First-principles data

Formula  Symmetry  System  Theory  Remark  Result
elementary step SiH$_{3}$N(CH$_{3}$)$_{2}$* → SiH$_{2}$N(CH$_{3}$)$_{2}$* + H* on the Ru/Si-terminated (110) surface of RuSi in the CsCl structure type  -  -  r2SCAN+rVV10//rev-vdW-DF2  not checked against measurements  surface reaction energy ΔE, each adsorbate in its own cell -0.03 eV
formation of Mo(NH$_{2}$)F* and HF* from Mo(NH$_{2}$)F$_{2}$* and H* on the (001) facet of β-Mo$_{2}$N terminated by both molybdenum and nitrogen  -  -  harmonic transition-state theory on RPBE//rev-vdW-DF2  -  base-10 logarithm of the per-site forward rate constant in s⁻¹ at 200 °C and unit coverages -4.3; base-10 logarithm of the per-site forward rate constant in s⁻¹ at 300 °C and unit coverages -1.2; base-10 logarithm of the per-site forward rate constant in s⁻¹ at 400 °C and unit coverages 1.0; log10 k$_{b}$ (s⁻¹ per site, unit coverages) at 300 °C 10.9
amorphous Ga-Zn-O with Ga:Zn = 5:1  -  O atom (bonded to 3 Ga; 3.41 Å from the defect) at interstitial H (charge -1; as H on metal; nearest metals Ga at 1.6 Å, Ga at 2.4 Å, Ga at 2.9 Å, Ga at 3.0 Å and Zn at 3.1 Å)  HSE06 on r2SCAN geometries  such values missed their lab check; a learned potential made the glass; usually not the lowest form at this charge  oxygen-17 quadrupolar coupling C_Q 6.57 MHz
3C-silicon carbide  No. 216  erbium at the carbon position  DFT (r2SCAN)  this charge state isn't settled  Bader charge on Er for defect charge state q = +1 1.34 e
phosphosilicate glass (PSG) with P:Si = 1:8 (Si$_{32}$P$_{4}$O$_{74}$ model)  -  reaction P-O + H2O → P-OH + H-O of one molecule with one P-O bond, at the saddle point for breaking a typical 1.59 Å bond between the P under attack (4 O neighbors) and the leaving O (2 P neighbors, bond angle 133°)  r2SCAN+rVV10  the glass is a bond-switching model; the highest of 2 saddles; the H passes by way of another atom; a higher saddle may lie on the way  net charge on the attacked P by Bader partitioning 3.76 e; leaving O Bader charge -1.48 e; Bader charge of the molecule-derived O -1.43 e; QTAIM charge of the transferred H atom 0.66 e
bare Ru(0001)  -  reaction [C4H10O3P]H* + Hf(MeCp)2Me(OMe) → [C4H10O3P]Hf(MeCp)2(OMe)* + CH4 (Hf(MeCp)2Me(OMe) = methoxo(methyl)bis(methylcyclopentadienyl)hafnium) at a full inhibitor layer of butylphosphonic acid (bound by BuPO3H2 → PC4H10O3* + ½ H2; 5.7 per nm²), 1.57 nm² cell, gas at 10 Pa  transition-state theory on rev-vdW-DF2//r2SCAN+rVV10  not checked against measurements; from a constrained structure, not a true saddle; its electronic state is in doubt; the reference layer relaxed to a lower form; with estimated vibrations  Arrhenius E$_{a}$ of the reaction from the adsorbed state at 250 °C 6.67 eV; log10 of the first-order rate constant for reaction of the adsorbed species, in s⁻¹, at 250 °C -53.8; decadic logarithm of the reaction probability per incident molecule at 250 °C -67.9
W (110), bare  -  reaction Mo(CO)6 → Mo(CO)6* (between the inhibitors) at a full inhibitor layer of 2,2,6,6-tetramethyl-3,5-heptanedione (enol) (bound by Hthd → C11H19O2* + ½ H2; 1.3 per nm²), cell footprint 1.48 nm², gas pressure set to 10 Pa  transition-state theory on optB88-vdW//r2SCAN+rVV10  not checked against measurements; from a constrained structure, not a true saddle; its electronic state is in doubt; the top may be a constrained point on the way into the layer; with estimated vibrations  log10 of the first-order rate constant for reaction of the adsorbed species, in s⁻¹, at 250 °C -2.1
wurtzite AlN  P63mc  Re on Al's site, in its lowest form at each charge  DFT (r2SCAN)  not checked against measurements  relaxation volume for q = +2, E$_{F}$ at the VBM 5.5 Å3; defect relaxation volume in charge state +2 at E$_{F}$ = E$_{CBM}$ 19.0 Å3; strain derivative of the defect formation energy, dE_f/dε, for biaxial tension in the (001) plane, q = +2, E$_{F}$ at the VBM 32 meV/%; strain coefficient of the formation energy for uniaxial stress along [100], tension positive, charge state q = +2, E$_{F}$ = VBM 11 meV/%
e + CClBr$_{3}$ → Br + CClBr$_{2}$+ + 2e (dissociative ionization, gas phase)  -  -  ωB97M-V//ωB97X-D3(BJ)  -  thermochemical threshold at 0 K 10.05 eV
an SnS-type monolayer of GeS  -  at -2% biaxial strain, relaxed from a polar start  r2SCAN+rVV10  not checked against measurements  shortest Ge–S bond length for 5-coordinate Ge 2.39 angstrom; max. Ge-S distance (Ge CN = 5) 3.38 angstrom
adatom on Cu(111)  -  reaction CuCl* + PEt3(g) → CuCl(PEt3)* at the added Cu atom (originally bonded to 3 Cu), 1.37 nm^2 surface supercell  r2SCAN+rVV10  not checked against measurements  reaction energy of ligand uptake -2.20 eV
amorphous In-Ga-Zn oxide (In:Ga:Zn = 2:1:2)  -  Ga atom (bonded to 4 O; 3.61 Å from the defect) at an O vacancy (charge +2; the missing O was bonded to 1 In and 3 Zn; nearest metals Zn at 1.8 Å, Zn at 2.7 Å, In at 3.1 Å, Zn at 3.5 Å and Ga at 3.6 Å)  HSE06 on r2SCAN geometries  such values missed their lab check; a learned potential made the glass; includes a lasting rearrangement of the glass  ⁷¹Ga quadrupolar coupling constant C_Q -11.7 MHz
O vacancy near the amorphous Al$_{2}$O$_{3}$/amorphous InGaZn$_{4}$O$_{7}$ interface  -  2.2 Å into the amorphous InGaZn4O7 from interface 1, total charge +2, reaction: H in the O vacancy + H on a nearby anion → the vacancy + H2  r2SCAN + transition-state theory with a kT/h prefactor  one path at one site in one model; not checked against measurements  log10 of the ZPE-corrected reverse rate constant in s⁻¹ at 125 °C 9.9; log10 of the ZPE-corrected reverse rate constant in s⁻¹ at 400 °C 11.4
gas-phase reaction Hf(NH2)(NMe2)3 → Hf(NH2)(NMe2)2 + NMe2  -  -  a collision-limit estimate on ωB97M-V//PBE0-D3(BJ)  not checked against measurements  log₁₀ of the upper-bound high-pressure-limit rate coefficient in s⁻¹ at 200 °C -23.6; log₁₀ of the upper-bound high-pressure-limit rate coefficient in s⁻¹ at 300 °C -16.1; log₁₀ of the upper-bound high-pressure-limit rate coefficient in s⁻¹ at 400 °C -10.9
α-cristobalite SiO2(101) with 4.9 single silanols per nm²  -  etch step (*O)3Si(CF3) + HCl(g) → (*O)2SiCl(CF3) + *OH (HCl breaking the Si-O back bond), 1.63 nm² cell  transition-state theory on rev-vdW-DF2//r2SCAN+rVV10  r2SCAN+rVV10 missed its lab check on barriers  log10 reaction rate (s⁻¹ per free site, from gas, 1 Torr, 25 °C) -19.7; log10 reaction rate (s⁻¹ per free site, from gas, 1 Torr, 250 °C) -10.4; log10 reaction rate (s⁻¹ per free site, from gas, 1 Torr, 600 °C) -5.3; log10(k/s⁻¹) for barrier crossing from the adsorbed state at 25 °C -15.7; log10(k/s⁻¹) for barrier crossing from the adsorbed state at 250 °C -4.0; log10(k/s⁻¹) for barrier crossing from the adsorbed state at 600 °C 2.2
Al8Mo3  C2/m  Mo vacancy, site of multiplicity 2 and symmetry 2/m, cell with β = 101°  PBEsol + dilute-defect thermodynamics with r2SCAN vibrations  the same calculation in r2SCAN missed its lab check on diffusion in compounds  log10 c$_{eq}$ (per lattice site) at 400 °C, stoichiometric composition -12.1; log10 c$_{eq}$ (per lattice site) at 400 °C, Al-rich by 0.2 at.% -5.0; log10 c$_{eq}$ (per lattice site) at 400 °C, Mo-rich by 0.2 at.% -18.9
cubic yttrium oxide  -  vanadium substituting for yttrium, substitutional on Wyckoff letter d (multiplicity 24), surrounded by 6 oxygen atoms averaging 2.28 Å away  DFT (r2SCAN)  this charge state isn't settled  Bader charge on V for defect charge state q = +3 2.32 e
OH-covered wurtzite CoO(0001) (5.7 bridging OH/nm²) as a model for the native oxide on Co  -  reaction AcOH → OAc* + H* (by O-H scission; AcOH = acetic acid), cell footprint 1.40 nm², gas pressure set to 10 Pa  transition-state theory on HSE06-D3(BJ)//r2SCAN+rVV10  r2SCAN+rVV10 missed its lab check on sticking probabilities; no saddle was found; the product can fall back, so it assumes a further step that takes 1 s  log10(r$_{net}$ / s⁻¹) per site at 150 °C, competing reactions neglected 4.5; log10(r$_{net}$ / s⁻¹) per site at 250 °C, competing reactions neglected 3.0; log10(r$_{net}$ / s⁻¹) per site at 350 °C, competing reactions neglected 0.4; log10(r$_{net}$ / s⁻¹) per site at 450 °C, competing reactions neglected -1.4
aqueous cleavage of the Ge-Si bond of Ge(OSiH3)3-SiH3 (a cluster model of SiGe under its native oxide) by water  -  in neat water with 3 additional explicit waters, direct route without adduct formation  r2SCAN-D4/SMD//B3LYP-D4  this method missed its lab check  G(reactant complex) − G(separated reactants) at 25 °C 22.0 kJ/mol; free-energy barrier from the separated reactants for Ge–O bond formation and Ge–Si bond cleavage with hydrogen transfer at 25 °C 168.2 kJ/mol; free energy of the product complex with respect to the isolated reactants at 25 °C 9.8 kJ/mol
hydrogenated amorphous silicon carbon nitride (SiCN:H) with 21 at.% H (model composition Si$_{46}$N$_{32}$C$_{26}$H$_{28}$)  -  reaction Si-N + HF → Si-F + H-N of one molecule with one Si-N bond, one site chosen for a low-lying product: 1.79 Å bond, attacked Si with 1 H and 3 N neighbors, leaving N with 3 Si neighbors, angles to the bond 89° and 120°  r2SCAN+rVV10  this method missed its lab check on reaction energies; the glass is a bond-switching model; this glass's gap and easiest reactions may be those of defects  reaction energy ΔE referenced to the isolated molecule and the bare glass, negative if favorable -2.20 eV
gas-phase dissociative electron attachment e⁻ + GeMe3(iPr) → GeMe2(iPr) + CH3⁻  -  -  r2SCAN-D4//ωB97X-D3(BJ)  not checked against measurements  thermochemical threshold at 0 K 3.29 eV
tetragonal polymorph of HfO$_{2}$ (P42/nmc) with 6.25% of its cation sites taken by Al and 6.25% by Ta  -  zero pressure, one Hf$_{28}$Al$_{2}$Ta$_{2}$O$_{64}$ SQS  DFT-PBEsol  the same calculation in r2SCAN+rVV10 missed its lab check; the tetragonal cell is distorted, and is tetragonal only on average  ΔE relative to the polar Pca2_1 phase 23.8 meV per formula unit
Ni(iPr-dad) adsorbed on Al/Ni-terminated NiAl(110)  -  iPr-dad: 1,4-diisopropyl-1,4-diazabutadiene  RPBE//rev-vdW-DF2  the same calculation in rev-vdW-DF2 missed its lab check  E$_{f}$ (vs. Ni(s), CH$_{4}$(g), NH$_{3}$(g), H$_{2}$(g)) 9.52 eV
gas-phase dissociative electron attachment e⁻ + GeH3(SMe) → GeH2(SMe) + H⁻  -  -  r2SCAN-D4//ωB97X-D3(BJ)  not checked against measurements  thermochemical threshold at 0 K 2.59 eV